Simulation summary

Within r2SCAN, HfSnZr2O6S2 (#42) is found to have a formation energy per atom of -2.71 eV atom⁻¹.
alpha-titanium (#194) ((0001) in-plane biaxial strain of +2.4%) was studied in MEAM (force field), where its E_strain equals 11.04 meV atom⁻¹ and its avg. in-plane stress (+ = tension) equals 3.985 GPa.
HgZnSSe (#123) was studied in r2SCAN, where its density ρ equals 7.765 g/cm^3, its average nearest-neighbour interatomic distance equals 2.712 Å, its lattice constant a equals 3.835 Å, its unit cell dimension c equals 5.482 Å and its mean bond length between the Hg site and its 6 nearest neighbours equals 2.721 Å.
NaMoO2 (#166) ((0001) in-plane biaxial strain of +1.2%) was studied in r2SCAN, where its density of states within about 0.2 eV of the Fermi energy equals 0.275 states/eV per atom and its avg. Fermi velocity vF equals 6.342 10⁵ m/s.
Within PBEsol, a two-dimensional structure of SnSSe (biaxial strain ε∥ = -1%) (remark: without LO-TO splitting) is found to have an ω_max(Γ) of 332 cm^-1.
Within PBEsol, CdPbSeTe (#156) (remark: without LO-TO splitting) is found to have an ω_max(Γ) of 170 cm^-1.
Within PW91, ScVSi2 (Pmma) (at 5 GPa) is found to have a density of states within about 0.2 eV of the Fermi energy of 0.878 states/eV per atom.
Within vdW-DF-cx, InB3N2P2 (#187) (remark: doubtful: it includes the strain energy of another functional's geometry) is found to have a formation energy per atom of 0.55 eV atom⁻¹.